Computed values

DFT-r2SCAN run on ferroelectric orthorhombic hafnium oxide, As-for-O substitution, substitutional site 4a, first coordination shell 3 × Hf and 1 × O, average site-to-neighbour distance 2.21 Å finished: Bader charge of the As atom (defect charge +5) = 1.69 e, Bader charge of the As atom (defect charge +3) = 0.65 e, Bader charge of the As atom (defect charge +1) = -0.38 e, Bader charge of the As atom (defect charge 0) = -0.87 e, Bader charge of the As atom (defect charge -1) = -1.32 e